Calculated properties

GW (G0W0@r2SCAN) predicts that In₂C₃N₆ in C2/m (uniaxially strained by +3% along [100], zero transverse strain) has a calculated band gap E_g of 2.58 eV.

DFT-LDA gives PtAlF₆ in C2/m (constrained to the PtInF₆ lattice) a calculated band gap E_g of 0.00 eV.

hybrid DFT (HSE06) predicts that orthorhombic NiGe (biaxial ε_∥ = -0.8%, (010) plane) has a calculated band gap E_g of 0.00 eV.

DFT (PBEsol) predicts that ZrVAl₂ in I4/mmm has a calculated band gap E_g of 0.00 eV.

HSEsol predicts that HfZrVN₃ in P3m1 (remark: not the ground state; doubtful) has a calculated band gap E_g of 0.00 eV.

M06-SX gives 2H-InCuO2 in P63/mmc a calculated band gap E_g of 2.14 eV.

hybrid DFT (HSE06) gives tetragonal SiS₂ in I-42d (uniaxially strained by -0.5% along [100]) a calculated band gap E_g of 4.18 eV.

DFT-LDA gives YSeO₃F in P2₁/m (uniaxially strained by +1.5% along [100], zero transverse strain) a calculated band gap E_g of 4.03 eV.

DFT (r2SCAN) predicts that TaTiRu₄Rh₂ in P4/mmm has a calculated band gap E_g of 0.00 eV.

hybrid DFT (HSE06) gives Zn₅NiO₆ in C2/m (+4.5% shear, axes [100] and [010]) a calculated band gap E_g of 2.65 eV.

HISS gives Ca₂ZnAl₆ in C2/m a calculated band gap E_g of 0.00 eV.

HISS predicts that InBiO4 in Cmmm (-1.5% biaxial strain in the (001) plane) has a calculated band gap E_g of 2.10 eV.

DD-RSH-CAM predicts that SrMg₂Hf₂O₇ in I4/mmm has a calculated band gap E_g of 6.96 eV.

hybrid DFT (HSE06) gives NaCuC₂ in P4/mmm (uniaxially strained by -1% along [100]) a calculated band gap E_g of 1.99 eV.

In experiments on InSe (hexagonal), the band gap is 1.32 eV (30 K). DFT-LDA gives InSe in C2/m a calculated band gap E_g of 0.46 eV.

DFT (r2SCAN) gives Ta2NbSi in Ama2 a calculated band gap E_g of 0.00 eV.